DFT results

With ωB97M-V/SMD//B3LYP-D4, we obtain for ethylenediamine-assisted hydrolysis of the Ge–Si bond in Ge(SiH₃)(OH)₂-SiH₃ (SiGe cluster model) in aqueous solution (1 M etchant, 3 more waters treated explicitly, associative channel) (remark: this method missed its lab check; ωB97M-V's barriers for Ge and SiGe are far above those from measured etch rates) a largest free energy barrier at 25 °C measured from the reactants or any preceding minimum of 93.7 kJ mol⁻¹, a lg(k/s⁻¹) per bond from Eyring theory at 25 °C and c(etchant) = 1 mol/L of -3.6 and a base-10 logarithm of the second-order rate constant per bond in L/(mol·s) from the Eyring equation at 25 °C and infinite dilution of -3.6.
With r2SCAN-D4/SMD//B3LYP-D4, we obtain for the aqueous cleavage of the Si-N bond of Si(NH2)3-NHSi(NH2)3 (a cluster model of silicon nitride) by HF (3 further explicit waters, etchant at 1 mol/L, an alternative to the lowest path found, associative path) (remark: this method missed its lab check; ωB97M-V's Si-N barriers are far below those from measured etch rates) a largest free energy barrier at 25 °C measured from the reactants or any preceding minimum of 53.5 kJ mol⁻¹.
Calculations on the aqueous cleavage of the Ge-Si bond of GeH2(OH)-SiH3 (a cluster model of SiGe) by F⁻ (3 further explicit waters, etchant at 1 mol/L, an alternative to the lowest path found, direct path with no adduct) with LC-ωPBE-D3(BJ)/SMD//B3LYP-D4 (remark: this method missed its lab check; rough, as a constrained structure stands in for a saddle; ωB97M-V's barriers for Ge and SiGe are far above those from measured etch rates) yield a largest free energy barrier at 25 °C measured from the reactants or any preceding minimum of 157.1 kJ mol⁻¹.
Calculations on aqueous-phase Zn–O bond scission by HCl in the Zn(OH)(H₂O)₂–OGa(OH)₂(H₂O) cluster model of In-, Ga-, Zn- or Sn-based oxides (IGZO, ITO, etc.) (route starting with metal binding of the new group, in 1 M pre-associated etchant with 3 extra explicit solvent waters) with r2SCAN-D4/SMD//B3LYP-D4 (remark: this method missed its lab check; the metal has fewer neighbors than in many solids, so may react far more easily than its film; the metal may hold too few waters; ωB97M-V's barriers on metals are below measured ones; forms with a further bridge, which can be much lower, were left out) yield a largest free energy barrier at 25 °C measured from the reactants or any preceding minimum of 21.7 kJ mol⁻¹ and a log10 of the Eyring rate constant per bond (s⁻¹) at 25 °C and 1 M preassociated etchant of 9.0.
With LC-ωPBE-D3(BJ)/SMD//B3LYP-D4, we obtain for the aqueous cleavage of the P-O bond of PO(OH)2-OPO(OH)2 (a cluster model of phosphosilicate glass) by F⁻ (3 further explicit waters, etchant at 1 mol/L, an alternative to the lowest path found, dissociative path) (remark: this method missed its lab check; rough, as a constrained structure stands in for a saddle) a largest free energy barrier at 25 °C measured from the reactants or any preceding minimum of 122.6 kJ mol⁻¹.
With ωB97M-V/SMD//B3LYP-D4, we obtain for the aqueous cleavage of the In-N bond of In(OH)2(H2O)-NHIn(OH)2(H2O) (a cluster model of InN) by H2O2 (keeping its O-O bond) (3 additional explicit waters, etchant concentration 1 mol/L, via initial coordination of the entering group to the metal) (remark: this method missed its lab check; the metal has fewer neighbors than in many solids, so may react far more easily than its film; the metal may hold too few waters; ωB97M-V's barriers on metals are below measured ones; forms with a further bridge, which can be much lower, were left out) a largest free energy barrier at 25 °C measured from the reactants or any preceding minimum of 67.6 kJ mol⁻¹ and a lg(k/s⁻¹) per bond from Eyring theory at 25 °C and c(etchant) = 1 mol/L of 0.9.
Calculations on the aqueous cleavage of the Si-C bond of Si(OH)3-CH2Cl (a cluster model of a low-k film, as made or after a plasma) by acid hydrolysis with H3O⁺ (3 further explicit waters, etchant at 1 mol/L, an alternative to the lowest path found, associative path) with r2SCAN-D4/SMD//B3LYP-D4 (remark: this method missed its lab check; probably too high, as the hydronium must stay beside the bond) yield a largest free energy barrier at 25 °C measured from the reactants or any preceding minimum of 184.5 kJ mol⁻¹.
With LC-ωPBE-D3(BJ)/SMD//B3LYP-D4, we obtain for the aqueous cleavage of the Si-O bond of Si(CH3)3-OSi(OH)3 (a cluster model of a silylated oxide or low-k film) by HF (1 M etchant, 3 more waters treated explicitly, associative channel) (remark: this method missed its lab check) a largest free energy barrier at 25 °C measured from the reactants or any preceding minimum of 119.9 kJ mol⁻¹ and a lg(k/s⁻¹) per bond from Eyring theory at 25 °C and c(etchant) = 1 mol/L of -8.2.